Simulation summary

Task: estimate the LDA result for NaS₂F₂ [C2/m].
Answer: lowest zone-center optical phonon frequency (negative if imaginary) 74.41 cm⁻¹

Q: What does HSE06 give for Mg₆Pd₂Cu [P-3m1]?
A: The DOS near EF (about ±0.2 eV) is 0.310 states/eV per atom.

Task: estimate the PBEsol on HSE06 bands + spin-orbit coupling result for B4 magnesium selenide (+1.5% axial strain in the [1-100] direction).
Answer: μn (directional avg., T = 300 K) 289.8 cm2/V·s, electron mobility along the stress direction at 300 K 304.4 cm2/V·s, average electron mobility perpendicular to the stress at 300 K 282.5 cm2/V·s, μh (300 K, directional average) 21.64 cm2/V·s, hole mobility along the stress direction at 300 K 11.20 cm2/V·s and average μh normal to the stress axis at 300 K 26.87 cm2/V·s

Task: estimate the r2SCAN result for LiRbTe [F-43m].
Answer: conduction-band effective mass 0.30 m₀